Computed values

## YAl3C3 in #194
DFT-r2SCAN results
theoretical density: 3.91 g/cm^3
signed distance to the hull of all other phases (positive above): -79 meV atom⁻¹
E_coh per atom: 5.82 eV per atom

## Ga2TeSe2 in I41md
r2SCAN+rVV10 results
theoretical density: 4.99 g/cm^3
signed distance to the hull of all other phases (positive above): -10 meV atom⁻¹
E_coh per atom: 3.39 eV per atom